First-principles data

According to DFT (PBEsol), tetragonal MgScRh (I4mm, no. 107) (remark: without LO-TO splitting) has a maximum zone-center phonon frequency (no LO-TO splitting) of 313 1/cm.
According to DFT (r2SCAN), cubic Mg₂AuAg (Fm-3m, no. 225) has a bulk resistivity at room temperature of 4.6 uOhm cm.
According to PET-MAD-S 1.6 (machine-learned potential), monoclinic Y₂Cu₂Te₃S (Cm, no. 8) has an E_form of -1.17 eV/atom.
At the r2SCAN+D3(BJ)-ATM level, tetragonal In₂CuO₄ (P4/ncc, no. 130) (remark: not the ground state) shows a maximum local spin moment of 0.619 μ_B.
According to hybrid DFT (HSE06), monoclinic CdZn₃Se₂Te₂ (Cm, no. 8) (+1.2% (001) biaxial strain) has a calculated VBM–CBM gap of 1.45 eV.
According to SevenNet-0 (machine-learned potential), SrZnTeO5 (C2/c) has a highest zone-center phonon frequency of the computed cell of 731.9 1/cm.
According to DFT (PBEsol), tetragonal Cs₂HfBr₅I (I4mm, no. 107) (remark: without LO-TO splitting) has a maximum zone-center phonon frequency (no LO-TO splitting) of 195 1/cm.
According to MACE-MPA-0 (machine-learned potential), orthorhombic La₂AgSi (Pmmm, no. 47) (remark: doubtful: it relaxed to a cell whose proportions differ from the given one's by over 8%) has an E_form of -0.43 eV/atom.
At the SCAN+rVV10 level, L12 NbRu₃ ([001] axis strained uniaxially by +2%) shows a calculated VBM–CBM gap of 0.00 eV. Experimentally, unstrained NbRu3 (phase not stated) has a band gap of 0 eV (a metal, no gap).
According to AM05, monoclinic MoAl (Cm, no. 8) (in the VAl lattice) has a calculated VBM–CBM gap of 0.00 eV.
At the DD-r2SCANH level, tetragonal Be₂CuInTe₄ (I-42m, no. 121) shows a calculated Eg (direct) of 2.166 eV.
According to MACE-MPA-0 (machine-learned potential), hexagonal PdAg (P-6m2, no. 187) has an E_form of -0.05 eV/atom.
According to DFT (r2SCAN), Al4PN3 (Pm-3m) has an electron band mass of 0.27 m0.
At the mTASK level, monoclinic BeZn₃Se₂STe (Cm, no. 8) shows an electron band mass of 0.25 m0.
At the MACE-MPA-0 (machine-learned potential) level, rhombohedral CoPt₂Al₄ (R-3m, no. 166) (+2.4% (0001) biaxial strain) shows a lowest ω_opt(Γ) (< 0 if imaginary) of 62.89 1/cm.
At the DFT (r2SCAN) level, rhombohedral TiTaZnC (R3m, no. 160) shows a density of states within about 0.2 eV of the Fermi energy of 0.582 states/eV per atom, a mean carrier speed at the Fermi energy of 3.368 10⁵ m/s, an unscreened plasma energy averaged over polarisation directions of 4.020 eV, an intraband plasma energy for polarisation parallel to the basal plane of 4.220 eV, an ωp ∥ c of 3.586 eV and a direction-averaged ρλ of 11.87 10⁻¹⁶ Ω m².
At the vdW-DF-cx level, trigonal BaSr₂S₃ (P-3m1, no. 164) shows a calculated Eg (direct) of 2.705 eV.
According to SevenNet-0 (machine-learned potential), monoclinic Li₄TiSnO₆ (C2/m, no. 12) has an elastic Debye temperature θD of 484.9 K.
At the DFT (PBEsol) level, monoclinic Li₂AcInSe₃S (Cm, no. 8) shows an E_form of -1.31 eV/atom.
According to hybrid DFT (HSE06), L12 zirconium trialuminide (Pm-3m, no. 221) (pressurized to 12 GPa) has a calculated VBM–CBM gap of 0.00 eV. Experimentally, ZrAl3 (tetragonal, I4/mmm) at ambient pressure has a band gap of 0 eV (a metal, no gap).
At the SevenNet-0 (machine-learned potential) level, SnSi3 (Cm) (-1.5% biaxial strain in the (001) plane) shows a lowest ω_opt(Γ) (< 0 if imaginary) of 75.62 1/cm.
According to hybrid DFT (HSE06), La4PAsBiSb (P2/m) has a lowest ω_opt(Γ) (< 0 if imaginary) of 63.49 1/cm.
At the TASK level, orthorhombic Ca₃SSe₂ (Immm, no. 71) shows a hole conductivity effective mass (directional harmonic mean) of 0.573 m0.
According to PET-OMat-S (machine-learned potential), orthorhombic Li₂MgBr₃Cl (Amm2, no. 38) has an average volume per atom of 23.3 Å3/atom.